First-principles data

We ran r²SCAN on Pd3Sb2S2 (I213, no. 199) and found that its reflectance (450 nm) is 49 %, its reflectance (550 nm) is 51 %, its reflectance (633 nm) is 54 % and its reflectance (650 nm) is 55 %.
When K2BaPuF8 (I-4m2, no. 119) is calculated with r2SCAN+U, the volume is 17.5 Å³ per atom.
When La6Au2Zn (Immm) is calculated with r²SCAN, the states at the Fermi level per eV per atom of its element (La 5d) is 1.34, the states at the Fermi level per eV per atom of its element (La 4f) is 0.15, the states at the Fermi level per eV per atom of its element (Au 5d) is 0.091 and the states at the Fermi level per eV per atom of its element (Zn 3d) is 0.019.
When CaAg4 (I4/m, no. 87) is calculated with r²SCAN, the unscreened plasma energy of free electrons is 6.22 eV, the least unscreened plasma energy over polarisations is 6.15 eV, the lowest plasmon is 8.58 eV, the plasmonic quality −ε1/ε2 at 633 nm is 1.3, the sunlight absorbed by an opaque piece is 26 % and the daylight through a 10 nm film is 38 %.
We ran r²SCAN on Y2CuS4 (P21/m, no. 11) and found that its permittivity at 633 nm (ε1) is 6.9 and its permittivity at 633 nm (ε2) is 1.6.
When Ca2CrWO6 (P-1, no. 2) is calculated with r2SCAN+U shifted to the HSE06 gap, the calculated onset above band gap is 0.70 eV, the onset of direct absorption at 10 per μm is 1.69 eV, the direct absorption at 589 nm is 0.71 per μm and the efficiency of an ideal solar cell 0.5 μm thick by direct absorption is 10.5 %.
We ran r²SCAN on Sc2AgSn3 (C2/c, no. 15) and found that its field gradient Vzz (Sc) is 1.54 ×10²¹ V/m², its field gradient's asymmetry (Sc) is 0.75, its quadrupole coupling size (Sc) is 8.18 MHz, its highest NQR line (Sc) is 1.65 MHz, its field gradient Vzz (Ag) is 3.67 ×10²¹ V/m² and its field gradient's asymmetry (Ag) is 0.56.
We ran r2SCAN+rVV10 on Al2S2ICl (Cm, no. 8) and found that its nearest neighbours (Al–Cl) is 2.10 Å, its nearest neighbours (Al–S) is 2.30 Å and its nearest neighbours (Al–I) is 2.46 Å.
When MgRh2Sb (I4/mmm, no. 139) is calculated with r²SCAN, the wavelength (dip in reflectance) is 510 nm and the reflectance (dip in reflectance) is 43 %.
We ran r²SCAN on Ba2Ir3PdSb4 (P-4m2, no. 115) and found that its nearest neighbours (Ir–Sb) is 2.67 Å, its nearest neighbours (Pd–Sb) is 2.71 Å and its nearest neighbours (Ba–Ir) is 3.52 Å.
When BaAg2SiTeS3 (P1) is calculated with r2SCAN+rVV10, the calculated band gap is 1.23 eV.
We ran r²SCAN on Mg3Cu2Ga (Fd-3m) and found that its reflectance (450 nm) is 70 %, its reflectance (550 nm) is 78 %, its reflectance (633 nm) is 78 % and its reflectance (650 nm) is 78 %.